Computed values

According to r2SCAN, a neutral O interstitial in LaFe$_{3}$Ge$_{2}$ (space group P6$_{3}$/mmc, No. 194) (simulation box of 36 atoms) has a spin polarisation near the Fermi level of -24.87 % and a largest spin moment on one atom of 2.840 μB. According to AM05, Ba replacing La in LaScGeO$_{5}$ (space group C2/c, No. 15) (1/4 substitution) has a net spin moment of the cell of 0.998 μB and a largest spin moment on one atom of 0.578 μB. At the r2SCAN level, the (100) surface of BaZn2Si2 (space group I4/mmm) (4.4 Å film) shows a surface energy of 0.84 J/m². At the HSE06 level, a neutral In monovacancy (next to 2 P and 2 Sb) in In$_{6}$NPSb$_{4}$ (space group Pmm2, No. 25) (simulation box of 24 atoms) shows a density of states within about 0.4 eV of the Fermi level of 0.340 states/eV per atom. According to r²SCAN+D3(BJ)-ATM, the (010) Nb$_{11}$Mo surface (space group Cmmm, No. 65) (13.8 Å thick film) has a work function of 4.59 eV. According to HSE12s+SOC, the (010) LaNi$_{2}$Al$_{5}$ surface (space group Immm, No. 71) (7.0 Å thick film) has a work function of 3.90 eV. At the r2SCAN level, IrNiGe$_{2}$ (space group Pmc2$_{1}$, No. 26) shows a calculated band gap of 0.00 eV. According to HSE06, the (101) ScZr$_{2}$Zn$_{3}$ surface (space group P4/mmm, No. 123) (12.4 Å thick film) has a density of states within about 0.2 eV of the Fermi level of 0.576 states/eV per atom. According to TM, the (100) RbO$_{8}$ surface (space group C2/m, No. 12) (14.0 Å thick film) has a work function of 4.65 eV. According to MACE-MPA-0 (machine-learned potential), a neutral Ca monovacancy in CaLa$_{3}$Te$_{4}$ (space group Cmmm, No. 65) (relative to the pure elements, supercell of 32 atoms) has a defect formation energy of 1.46 eV. At the r2SCAN level, MgZr$_{3}$ (space group R-3m, No. 166) shows a calculated band gap of 0.00 eV. According to PBEsol, a neutral O interstitial in Cu4BiP10 (space group R3m) (30-atom cell, from the pure elements) has a defect formation energy of -1.82 eV. At the PBEsol level, the (100) sodium nickel dioxide surface (space group Pmmn, No. 59) (11.2 Å thick film) (remark: doubtful) shows a surface energy of 2.08 J/m². According to r2SCAN, the (11-20) Cu$_{3}$Al$_{4}$ surface (space group R3m, No. 160) (6.8 Å thick film) has a surface energy of 1.22 J/m². According to HSE06+D3(BJ), a neutral S vacancy (site 2 of 4) in TaTi2SnS8 (space group C2/m) (24-atom cell) has a density of states within about 0.4 eV of the Fermi level of 0.303 states/eV per atom. According to WC, As substituting for Bi in K4ZnBi2 (space group C2221) (1 in 8) (remark: doubtful: it includes the strain energy of another functional's geometry) has a substitution energy of -0.25 eV. According to r2SCAN, a neutral Ge vacancy (site 3 of 7) in SnGe (space group R3m) (42-atom cell, Ge-rich) has a defect formation energy of 1.82 eV. According to r²SCAN+SOC, Zn replacing Si (site 2 of 4) in Pd$_{3}$NiSi$_{4}$ (space group Pm, No. 6) (1/16 substitution) has a density of states within about 0.4 eV of the Fermi level of 0.258 states/eV per atom. At the r2SCAN level, the (101) surface of Ti4NbGa3 (space group I4/mcm) (11.2 Å film) shows a work function of 3.96 eV. At the r2SCAN level, a neutral B monovacancy (site 7 of 7) in B$_{7}$P$_{4}$AsSb$_{2}$ (space group Cm, No. 8) (relative to the pure elements, supercell of 42 atoms) shows a defect formation energy of 1.97 eV. At the HSE06 level, the (100) surface of Cs3H2F (space group I4/mmm) (4.3 Å film) shows a distance between the film's outermost nuclei of 2.619 Å and a shortest distance between two atoms of 2.785 Å. At the PBEsol level, a neutral Cu monovacancy (site 2 of 2) in Ti$_{2}$RhPtCu$_{2}$Al$_{2}$ (space group P-4m2, No. 115) (relative to the pure elements, supercell of 32 atoms) shows a defect formation energy of 0.58 eV. At the r2SCAN level, B replacing C (site 3 of 5) in HfZr$_{3}$MoC$_{5}$ (space group R3m, No. 160) (1/15 substitution) shows a lattice constant a of 3.274 Å, a lattice constant c of 40.11 Å, a mean distance from the doped site to its 6 nearest neighbours of 2.374 Å and a change in volume per atom of 0.795 %. According to r²SCAN+SOC, a neutral Se monovacancy (site 2 of 3) in Hg$_{3}$Se$_{2}$Te (space group Pmm2, No. 25) (relative to the pure elements, supercell of 24 atoms) has a defect formation energy of 1.45 eV. At the PBEsol level, LaSbO4 (space group I41/a) shows a mean electron mass of 0.45 electron masses. According to r2SCAN, the (10-10) Ca$_{2}$Au$_{6}$Sb surface (space group P-3m1, No. 164) (16.5 Å thick film) has a surface energy of 0.86 J/m². According to r2SCAN, the (100) β-molybdenum monoboride surface (space group Cmcm, No. 63) (7.8 Å thick film) has a surface energy of 3.89 J/m². According to LDA, the (110) surface of MgZrPdCu (space group F-43m) (9.1 Å film) has a density of states within about 0.2 eV of the Fermi level of 0.814 states/eV per atom. At the r²SCAN+rVV10 level, the (11-20) Y$_{2}$Ni$_{2}$Se surface (space group R-3m, No. 166) (7.8 Å thick film) shows a density of states within about 0.2 eV of the Fermi level of 0.599 states/eV per atom and a largest spin moment on one atom of 0.118 μB. At the r²SCAN+rVV10 level, Li replacing Pd in PdAu$_{3}$ (space group P6$_{3}$/mmc, No. 194) (1/6 substitution) shows a density of states within about 0.4 eV of the Fermi level of 0.306 states/eV per atom. According to PBEsol, a neutral Ga vacancy in Co2Ga2Sn (space group P-3m1) (30-atom cell) has a density of states within about 0.4 eV of the Fermi level of 0.817 states/eV per atom and a spin polarisation near the Fermi level of -4.17 %. According to r2SCAN, a neutral C interstitial in Ca$_{3}$Pt$_{3}$Cu (space group Cmcm, No. 63) (simulation box of 42 atoms) has a density of states within about 0.4 eV of the Fermi level of 0.379 states/eV per atom.